Formula, Space group, Case, Functional, Largest ratio of power factor to scattering time at 300 K [×10¹⁰ W/(m K² s)], Largest ratio of power factor to scattering time at 600 K [×10¹⁰ W/(m K² s)], Largest ratio of power factor to scattering time at 900 K [×10¹⁰ W/(m K² s)]
ordered Hf0.5Zr0.5O2, P4/nbm, conduction-band electrons, r²SCAN+SOC, 3.8, 10, 17